C12H8Ag2FeN8 (space group C2/c, no. 15) / r2SCAN+rVV10 / electron effective mass 6.30 m_e
Na4 P4 Ra3 (space group Immm, no. 71) / r2SCAN+rVV10 / energy above hull 0.0 meV/atom / cohesive energy 2.99 eV/atom / density 4.98 g/cm³ / formation energy with spin-orbit coupling -0.829 eV/atom